RPBE ΔSCF on r2SCAN+rVV10 geometries predicts that an O atom (in C2H5O; bonded to C, and to 3 Ta of the surface) of reacted EtOH (split into C2H5O (on Ta) and H (on Ta)) on bare θ-TaN(0001), ending in Ta (coverage 1.12 per nm²) (remark: its lab check passed, but had no case like this; the surface is metastable, as it has a lower form; other products may be lower) has an O 1s core-level binding energy relative to EF (calibrated against one experimental peak) of 532.55 eV.

r2SCAN ΔSCF on r2SCAN+rVV10 geometries gives an O atom (in H5O3Si2; bonded to 2 O) of the adsorbed product of the step O-SiH2(SiH3)* + O3 → O-SiH(SiH3)(OOOH)* (earlier: Si3H8 binds at O-H and loses SiH3 as SiH4) on silanol-terminated SiO2 (α-cristobalite, (101) face) with 4.9 single ≡Si–OH sites per nm² (coverage 0.61 per nm²) (remark: its lab check passed, but had no case like this; the product may have lower forms; less sure, as electrons probably drifted into a level that the hole pulls down) an O 1s BE (vs. E_vac of the adsorbate-free surface, one-point calibration to experiment) of 540.44 eV, an O 1s CLS relative to the substrate component of 2.47 eV and a final-state (screening) contribution to the O 1s binding energy shift from the substrate line of -0.63 eV.

HSE06 ΔSCF on r2SCAN+rVV10 geometries predicts that a surface O atom (bonded to H and Zn, and to In of the adsorbate; donating an H bond to O; 0.5 Å above the adsorbate-free surface's top heavy atom) beside the adsorbed product of the step O-InMe(dmp)* + H2O → O-In(OH)(dmp)* + CH4 (earlier: InMe2(dmp) binds at O-H and loses Me as CH4; dmp = 3-dimethylaminopropyl) on hydroxylated wurtzite ZnO(0001) with a bridging OH density of 5.6 × 10¹⁴ cm⁻² (coverage 0.92 per nm²) (remark: its lab check passed, but had no case like this; the slab has an unscreened polarization field; the slab's own field lowers the top's lines by roughly 0.2 eV against the substrate's; the product may have lower forms) has an O 1s BE (vs. E_vac of the adsorbate-free surface, one-point calibration to experiment) of 533.98 eV and an O 1s CLS relative to the substrate component of 0.86 eV.

r2SCAN ΔSCF on r2SCAN+rVV10 geometries predicts that an O atom (in C2H3O2; bonded to C; accepting an H bond from O) of reacted acetic acid (split into C2H3O2 (on Al) and H (on O)) on clean a-Al2O3 slab (coverage 0.90 per nm²) (remark: one small patch, and a learned potential made the glass; other products may be lower) has an O 1s BE (vs. E_vac of the adsorbate-free surface, one-point calibration to experiment) of 537.59 eV, an O 1s CLS relative to the substrate component of 0.72 eV, a ΔBE_initial(O 1s) vs. substrate peak of 0.13 eV and a final-state (screening) contribution to the O 1s binding energy shift from the substrate line of 0.59 eV.

RPBE ΔSCF on r2SCAN+rVV10 geometries predicts that an O atom (bonded to C, and to 2 Mo of the surface; one of 2 alike) of intact adsorbed tricarbonyl(1,3-cyclohexadiene)ruthenium on Mo(110), with half a layer of O in threefold hollows (2×1) (coverage 0.89 per nm²) (remark: its lab check passed, but had no case like this; a bond of the surface opens) has an O 1s core-level binding energy relative to EF (calibrated against one experimental peak) of 531.48 eV.

r2SCAN ΔSCF on r2SCAN+rVV10 geometries predicts that a surface O atom (bonded to H and 2 Ti; donating an H bond to N; level with the adsorbate-free surface's top heavy atom) beside the adsorbed product of the step N2H4 → NHNH2* + H* (N2H4 dissociates at a bond to H) on clean rutile TiO2(110) surface (coverage 0.87 per nm²) (remark: the product may have lower forms) has an O 1s BE (vs. E_vac of the adsorbate-free surface, one-point calibration to experiment) of 537.10 eV, an O 1s CLS relative to the substrate component of 1.04 eV, a ΔBE_initial(O 1s) vs. substrate peak of -0.07 eV and a final-state (screening) contribution to the O 1s binding energy shift from the substrate line of 1.11 eV.

HSE06 ΔSCF on r2SCAN+rVV10 geometries predicts that a surface O atom (bonded to H and Ta, and to Al of the adsorbate; 2.2 Å below the adsorbate-free surface's top heavy atom) beside the adsorbed product of the step O-H* + AlEt3 → O-AlEt2* + C2H6 on am-Ta2O5 with a surface OH concentration of 4.7 per nm² (coverage 0.79 per nm²) (remark: its lab check passed, but had no case like this; one small patch, and a learned potential made the glass; the surface is metastable, as it has a lower form; the product may have lower forms) has an O 1s BE (vs. E_vac of the adsorbate-free surface, one-point calibration to experiment) of 536.56 eV and an O 1s CLS relative to the substrate component of 1.25 eV.

r2SCAN ΔSCF on r2SCAN+rVV10 geometries gives an O atom (bonded to C) of intact adsorbed CO on fluorine-terminated m-HfO2(001) with a bridging F density of 7.6 nm⁻² (coverage 0.95 per nm²) (remark: its lab check passed, but had no case like this; one of several forms of this termination; the surface is metastable, as it has a lower form; less sure, as electrons probably drifted into a level that the hole pulls down) an O 1s BE (vs. E_vac of the adsorbate-free surface, one-point calibration to experiment) of 541.51 eV, an O 1s CLS relative to the substrate component of 5.08 eV and a final-state (screening) contribution to the O 1s binding energy shift from the substrate line of 1.75 eV.

r2SCAN ΔSCF on r2SCAN+rVV10 geometries gives an O atom (bonded to H and C, and to Ga of the surface; donating an H bond to O) of intact adsorbed iPrOH on bare (010) face of beta-Ga2O3 (coverage 0.73 per nm²) (remark: its lab check passed, but had no case like this; the surface is metastable, as it has a lower form) an O 1s BE (vs. E_vac of the adsorbate-free surface, one-point calibration to experiment) of 538.62 eV, an O 1s CLS relative to the substrate component of 2.28 eV, a ΔBE_initial(O 1s) vs. substrate peak of 1.47 eV and a final-state (screening) contribution to the O 1s binding energy shift from the substrate line of 0.81 eV.

PBEsol ΔSCF on r2SCAN+rVV10 geometries gives a surface O atom (bonded to H and Mg, and to Si of the adsorbate; donating an H bond to O; 0.7 Å above the adsorbate-free surface's top heavy atom) beside intact adsorbed SiH2Cl2 on hydroxylated MgO(111), with 13.1 bridging OH per nm² (coverage 1.09 per nm²) (remark: its lab check passed, but had no case like this; at best metastable, as a reacted form is lower; a bond of the surface opens) an O 1s BE (vs. E_vac of the adsorbate-free surface, one-point calibration to experiment) of 535.38 eV and an O 1s CLS relative to the substrate component of 3.02 eV.

r2SCAN ΔSCF on r2SCAN+rVV10 geometries gives an O atom (in C5O5W; bonded to C) of the adsorbed product of the step W(CO)6 → W(CO)5* + CO* on bare TiN(100) (coverage 0.86 per nm²) (remark: its lab check passed, but had no case like this; the program warned about the relaxation's electronic state; the product may have lower forms; a charge-transfer final state, so the main line may lie higher) an O 1s core-level binding energy relative to EF (calibrated against one experimental peak) of 532.70 eV.

PBEsol ΔSCF on r2SCAN+rVV10 geometries predicts that a surface O atom (bonded to 3 Ru, and to Si of the adsorbate; 0.1 Å above the adsorbate-free surface's top heavy atom) beside intact adsorbed SiBr4 on (2×2)-O_hcp/Ru(0001) at θ_O = 0.25 (coverage 0.99 per nm²) (remark: its lab check passed, but had no case like this; at best metastable, as a reacted form is lower) has an O 1s core-level binding energy relative to EF (calibrated against one experimental peak) of 531.72 eV.

HSE06 ΔSCF predicts that the mean line of the regular O atoms inside the amorphous SiO2 on the channel's upper face in a stack of HfO2/SiO2/strained-Si0.5Ge0.5(001) stack (Si in-plane lattice parameter) (remark: one small model of the interface; the alloy is an ordered stand-in) has an oxygen 1s core-electron binding energy (ref. Si0.5Ge0.5 VBM, single-line experimental calibration) of 532.53 eV.

RPBE ΔSCF on r2SCAN+rVV10 geometries predicts that an O atom (in C3NiO3; bonded to C; O-C 1.16 Å; one of 2 alike) of the adsorbed product of the step Ni(CO)4 → Ni(CO)3* + CO* on clean Ir(111) surface (coverage 0.98 per nm²) (remark: its lab check passed, but had no case like this; the product may have lower forms) has an O 1s core-level binding energy relative to EF (calibrated against one experimental peak) of 531.29 eV.

PBEsol ΔSCF on r2SCAN+rVV10 geometries predicts that an O atom (bonded to C and Si, and to Zr of the surface; accepting an H bond from O) of intact adsorbed SiMe3(OEt) on hydroxylated monoclinic ZrO2(-111), with 4.5 bridging OH per nm² (coverage 0.75 per nm²) (remark: its lab check passed, but had no case like this; a bond of the surface opens) has an O 1s BE (vs. E_vac of the adsorbate-free surface, one-point calibration to experiment) of 537.73 eV and an O 1s CLS relative to the substrate component of 2.90 eV.

RPBE ΔSCF on r2SCAN+rVV10 geometries gives an O atom (in ClMoO2; bonded to Mo, and to W of the surface; one of 2 alike) of the adsorbed product of the step MoO2Cl2 → MoO2Cl* + Cl* on W(110) with half a monolayer of O adsorbed at three-fold hollows in a (2×1) pattern (coverage 0.88 per nm²) (remark: its lab check passed, but had no case like this; the product may have lower forms) an O 1s core-level binding energy relative to EF (calibrated against one experimental peak) of 530.09 eV.

r2SCAN ΔSCF on r2SCAN+rVV10 geometries gives an O atom (in O2; bonded to O, and to N of the surface) of reacted O2 (split into O (on N) and O (on Si)) on amorphous Si3N4 surface bearing 4.3 F nm⁻² and 4.3 NH nm⁻² (coverage 0.86 per nm²) (remark: its lab check passed, but had no case like this; one small patch, and a learned potential made the glass; the surface is metastable, as it has a lower form; other products may be lower; less sure, as electrons probably drifted into a level that the hole pulls down) an O 1s BE (vs. E_vac of the adsorbate-free surface, one-point calibration to experiment) of 538.69 eV.

HSE06 ΔSCF on r2SCAN+rVV10 geometries gives a surface O atom (bonded to 3 Cu, and to Ga of the adsorbate; 0.3 Å below the adsorbate-free surface's top heavy atom) beside reacted GaMe3 (split into C2H6Ga (on O) and CH3O (with O from the slab, with no bond to the surface)) on bare (111) face of Cu2O (coverage 0.81 per nm²) (remark: its lab check passed, but had no case like this; another termination may be more stable; the surface is metastable, as it has a lower form; includes a rearrangement of the slab; other products may be lower) an O 1s BE (vs. E_vac of the adsorbate-free surface, one-point calibration to experiment) of 535.67 eV and an O 1s CLS relative to the substrate component of 0.00 eV.

HSE06 ΔSCF on r2SCAN+rVV10 geometries predicts that an O atom (in ClH2OSi; bonded to H and Si; donating an H bond to O) of the adsorbed product of the step O-SiHCl2* + H2O → O-SiHCl(OH)* + HCl (earlier: SiHCl3 binds at O-H and loses Cl as HCl) on am-InGaZnO4 with a surface OH concentration of 6.9 per nm² (coverage 0.86 per nm²) (remark: its lab check passed, but had no case like this; one small patch, and a learned potential made the glass; the surface is metastable, as it has a lower form; the product may have lower forms) has an O 1s BE (vs. E_vac of the adsorbate-free surface, one-point calibration to experiment) of 536.68 eV and an O 1s CLS relative to the substrate component of 2.15 eV.

HSE06 ΔSCF on r2SCAN+rVV10 geometries predicts that a surface O atom (bonded to O and 4 La; 2.3 Å below the adsorbate-free surface's top heavy atom) beside reacted XeF2 (split into Xe (on La) and 2 × F (on La)) on bare hexagonal La2O3(0001) (coverage 0.83 per nm²) (remark: its lab check passed, but had no case like this; other products may be lower; a little less sure, as it converged slowly) has an O 1s BE (vs. E_vac of the adsorbate-free surface, one-point calibration to experiment) of 536.17 eV.

PBEsol ΔSCF on r2SCAN+rVV10 geometries predicts that an O atom (in ClMoO2; bonded to Mo) of reacted MoO2Cl2 (split into ClMoO2 (on O and Y) and Cl (on Y)) on fluorinated bixbyite Y2O3(111), with 3.1 bridging F per nm² (coverage 0.52 per nm²) (remark: its lab check passed, but had no case like this; other products may be lower; less sure, as electrons probably drifted into a level that the hole pulls down) has an O 1s BE (vs. E_vac of the adsorbate-free surface, one-point calibration to experiment) of 536.33 eV and an O 1s CLS relative to the substrate component of 2.11 eV.

HSE06 ΔSCF on r2SCAN+rVV10 geometries predicts that an O atom (bonded to C) of intact adsorbed CO2 on clean p(2×2)-reconstructed Si0.5Ge0.5(100) surface with asymmetric dimers (coverage 0.82 per nm²) (remark: one random arrangement of the alloy; less sure, as electrons probably drifted into a level that the hole pulls down) has an O 1s BE (vs. E_vac of the adsorbate-free surface, one-point calibration to experiment) of 535.97 eV.

HSE06 ΔSCF on r2SCAN+rVV10 geometries gives a surface O atom (bonded to H and Al, and to In of the adsorbate; accepting an H bond from N, donating an H bond to O; level with the adsorbate-free surface's top heavy atom) beside intact adsorbed InMe3 on (10-10) surface of AlN with one OH group bound to each outermost aluminum atom and one hydrogen atom to each outermost nitrogen atom (coverage 1.08 per nm²) (remark: its lab check passed, but had no case like this; the surface is metastable, as it has a lower form) an O 1s BE (vs. E_vac of the adsorbate-free surface, one-point calibration to experiment) of 536.42 eV.

PBEsol ΔSCF on r2SCAN+rVV10 geometries predicts that an O atom (bonded to C, and to Si of the surface) of intact adsorbed Cr(CO)6 on bare (010) surface of NiSi (space group Pnma, b < a and b < c) (coverage 0.89 per nm²) (remark: its lab check passed, but had no case like this; the thin slab distorts; the surface is metastable, as it has a lower form; at best metastable, as a reacted form is lower) has an O 1s core-level binding energy relative to EF (calibrated against one experimental peak) of 531.46 eV.